According to B3LYP-D4/C-PCM, the first transition state in the aqueous cleavage of the Si-Br bond of Si(SiH3)3-Br (a cluster model of silicon after a halogen's etch) by HF2⁻ (6 further explicit waters, etchant at 1 mol/L, associative path; at this point: Si-F forms) has a Si-Br bond distance (bond to the leaving group) of 2.395 Å, a magnitude of the imaginary frequency ν‡ of 65 cm⁻¹, a Si···F distance for the bond being formed of 2.412 Å and an entering group–reaction centre–leaving group angle of 176 deg. According to ωB97X-D3(BJ), the gas-phase reaction SiBr2F2 + HF → SiBrF3 + HBr has a length of the reacting Si–Br bond in the first reactant of 2.17 Å, a Mayer bond order of the reacting Si-Br bond in the first reactant of 1.27, a Hirshfeld charge of Si in the first reactant of 0.45 e, a reacting H-F bond distance in reactant 2 of 0.93 Å and a MBO(H–F) for the reacting bond in the second reactant of 0.97.